Computed values

crystal, symmetry, functional, remark, largest local moment [Bohr magnetons], magnetization [T], magnitude of the spin polarization at the Fermi level [%], energy advantage of parallel spin alignment over the best alternative arrangement [meV per magnetic atom]
Ca₃EuYbO₅, P4/nmm, DFT (r2SCAN), the magnetic order is undecided, 6.59, 0.57, 82, 0.0